amorphous InGaZnO4 (quenching rate = 270 K/ps) with one O atom replaced by F, charge -1, as a fluoride ion, with two electrons trapped near it, with F bonded to Zn at 2.00 Å, Zn at 2.17 Å; r2SCAN meta-GGA (remark: a learned potential made the glass); highest harmonic wavenumber of the defect's atoms, with the host held 310 cm-1; Bader charge of that F -0.82 e